Within r2SCAN, Sr3ZnPtO6 (R-3c) is found to have a frequency of the strongest IR mode of 574 cm^-1, an integrated molar absorption coefficient of the strongest IR band of 1473 km/mol, a total infrared absorption intensity of 6033 km/mol and a highest polar longitudinal optical phonon frequency of 647 cm^-1.
Bi3B5O12 (Pnma, orthorhombic) was studied in r2SCAN+rVV10 and r2SCAN, where its frequency of the strongest IR mode equals 1337 cm^-1, its integrated molar absorption coefficient of the strongest IR band equals 2753 km/mol, its total infrared absorption intensity equals 20865 km/mol and its highest polar longitudinal optical phonon frequency equals 1445 cm^-1.
BaBe2N2 (I4/mcm, tetragonal) was studied in r2SCAN, where its frequency of the strongest IR mode equals 879 cm^-1, its integrated molar absorption coefficient of the strongest IR band equals 3176 km/mol, its total infrared absorption intensity equals 5338 km/mol and its highest polar longitudinal optical phonon frequency equals 1036 cm^-1.
Within r2SCAN+rVV10 and r2SCAN, Ba3As2P (P-62m) is found to have a frequency of the strongest IR mode of 185 cm^-1, an integrated molar absorption coefficient of the strongest IR band of 381 km/mol, a total infrared absorption intensity of 1251 km/mol and a highest polar longitudinal optical phonon frequency of 210 cm^-1.
Mg2AuInS4 (I-42m, tetragonal) was studied in r2SCAN, where its frequency of the strongest IR mode equals 348 cm^-1, its integrated molar absorption coefficient of the strongest IR band equals 749 km/mol, its total infrared absorption intensity equals 2678 km/mol and its highest polar longitudinal optical phonon frequency equals 389 cm^-1.
Within r2SCAN, MgGaAlS4 (Imma, orthorhombic) is found to have a frequency of the strongest IR mode of 329 cm^-1, an integrated molar absorption coefficient of the strongest IR band of 698 km/mol, a total infrared absorption intensity of 4064 km/mol and a highest polar longitudinal optical phonon frequency of 455 cm^-1.
Within r2SCAN+rVV10 and r2SCAN, Rb3TaS4 (Pnma) is found to have a frequency of the strongest IR mode of 417 cm^-1, an integrated molar absorption coefficient of the strongest IR band of 398 km/mol, a total infrared absorption intensity of 1426 km/mol and a highest polar longitudinal optical phonon frequency of 450 cm^-1.
Within r2SCAN, Hg2ZnS3 (Cmc21, orthorhombic) is found to have a frequency of the strongest IR mode of 199 cm^-1, an integrated molar absorption coefficient of the strongest IR band of 592 km/mol, a total infrared absorption intensity of 2071 km/mol and a highest polar longitudinal optical phonon frequency of 315 cm^-1.
Within r2SCAN+rVV10 and r2SCAN, SrLaAgSe2S (Cmcm, orthorhombic) is found to have a frequency of the strongest IR mode of 133 cm^-1, an integrated molar absorption coefficient of the strongest IR band of 366 km/mol, a total infrared absorption intensity of 1606 km/mol and a highest polar longitudinal optical phonon frequency of 256 cm^-1.
Within r2SCAN, half-Heusler HoNiBi is found to have a frequency of the strongest IR mode of 168 cm^-1, an integrated molar absorption coefficient of the strongest IR band of 289 km/mol, a total infrared absorption intensity of 306 km/mol and a highest polar longitudinal optical phonon frequency of 179 cm^-1.
Sb2O5 (C2/c, monoclinic) was studied in r2SCAN, where its frequency of the strongest IR mode equals 774 cm^-1, its integrated molar absorption coefficient of the strongest IR band equals 888 km/mol, its total infrared absorption intensity equals 5711 km/mol and its highest polar longitudinal optical phonon frequency equals 907 cm^-1.
CsTa(PO4)2 (C2/m, monoclinic) was studied in r2SCAN, where its frequency of the strongest IR mode equals 899 cm^-1, its integrated molar absorption coefficient of the strongest IR band equals 4118 km/mol, its total infrared absorption intensity equals 13656 km/mol and its highest polar longitudinal optical phonon frequency equals 1290 cm^-1.